a-Si3N4 with an areal density of 4.3 per nm² for NH2 and 4.3 per nm² for NH, reaction Mo(CO)6 → Mo(CO)5* + CO at a full inhibitor layer of benzenethiol (bound by PhSH + NH2* → C6H5S* + NH3; 3.4 per nm²), less one molecule per cell,, 1.16 nm² cell / r2SCAN+rVV10 (remark: an unconfirmed saddle; one patch of a glass that a learned potential made; the slab has a lower form) / dTS(Mo–N), reacting atoms 2.91 angstrom / dTS(Mo–C), reacting atoms 2.76 angstrom